AuFeOTe (Cmme), -2.25% biaxial strain in the (001) plane, other dimensions held | DFT (PBE) (remark: doubtful: the average over energy may be far from the value at the Fermi level itself, and can even change the other way) | density of states within about 0.4 eV of the Fermi level 0.714 states/eV per atom
Ni7Al2Si2 (P-6m2) | DFT (PBEsol) | density of states within about 0.4 eV of the Fermi level 0.527 states/eV per atom
MoSTe (F-43m) | DFT (r2SCAN) | density of states within about 0.4 eV of the Fermi level 0.666 states/eV per atom
Ti7NbC4 (R3m), +2.4% biaxial strain in the (10-10) plane, other dimensions held | DFT (PBE) | density of states within about 0.4 eV of the Fermi level 0.571 states/eV per atom | energy relative to the unstrained cell 14.55 meV/atom | mean in-plane stress, positive in tension 7.260 GPa
orthorhombic SrRuO3, +2.4% biaxial strain in the (100) plane, other dimensions held | DFT (PBEsol) (remark: doubtful) | density of states within about 0.4 eV of the Fermi level 0.869 states/eV per atom
ordered LiTa0.5Nb0.5AsCl (P-6m2) | DFT (LDA) | density of states within about 0.4 eV of the Fermi level 0.646 states/eV per atom
TaMn6Al3As3 (P-6m2), -2.4% biaxial strain in the (0001) plane | DFT (PBEsol) | density of states within about 0.4 eV of the Fermi level 0.772 states/eV per atom | spin polarisation near the Fermi level 17.41 % | largest spin moment on one atom 1.818 μB | energy relative to the unstrained cell 21.27 meV/atom | mean in-plane stress, positive in tension -10.50 GPa
Ga2AlB3As6 (P3m1) | DFT (PBE) | density of states within about 0.4 eV of the Fermi level 0.396 states/eV per atom
Zr6CN5 (P2/m) | DFT (r2SCAN) | density of states within about 0.4 eV of the Fermi level 0.298 states/eV per atom
MoAl12 (Im-3), +1.5% shear strain between [110] and [001] | DFT (PBE) | density of states within about 0.4 eV of the Fermi level 0.318 states/eV per atom
TiV2NbO8 (Pm), -3% uniaxial strain along [001] | DFT (LDA) | density of states within about 0.4 eV of the Fermi level 0.364 states/eV per atom | spin polarisation near the Fermi level 40.75 % | largest spin moment on one atom 1.177 μB
Mg14VGa (Amm2) | PW91 | density of states within about 0.4 eV of the Fermi level 0.474 states/eV per atom | spin polarisation near the Fermi level 8.67 % | largest spin moment on one atom 2.861 μB
ordered SbP1.25As0.75Ga (Cm) | DFT (PBEsol) | density of states within about 0.4 eV of the Fermi level 0.191 states/eV per atom
ordered WNbSe3.5Te0.5 (Pm) | SCAN | density of states within about 0.4 eV of the Fermi level 0.419 states/eV per atom
W2MoReSe8 (P3m1), at 8 GPa | r2SCAN+rVV10 | density of states within about 0.4 eV of the Fermi level 0.209 states/eV per atom | spin polarisation near the Fermi level 24.21 % | largest spin moment on one atom 0.473 μB
ordered Ta0.375Nb0.625N (Pm), at 4 GPa | DFT (r2SCAN) | density of states within about 0.4 eV of the Fermi level 0.167 states/eV per atom